Task: estimate the DFT-PBEsol result for Sb substituting for Ta in TaWN (P4/nmm) (1 in 8).
Answer: ΔE_sub 5.11 eV

Q: What does DFT-HSE06 give for a (101̄0)-oriented Bi₂SrLi₄ surface (No. 166) (6.9-Å-thick slab)?
A: The calculated electronic band gap is 0.00 eV.